compound	space group	case	method	conduction band minimum below the vacuum level [eV]
BAlN₂	P3m1	(112̄0) facet, t_film = 8.6 Å	PBEsol	2.5